DFT results

Sc7InN8 (P2/m, #10), -3.6% uniaxial strain along [001] | PBE | volume: 11.5 Å³/atom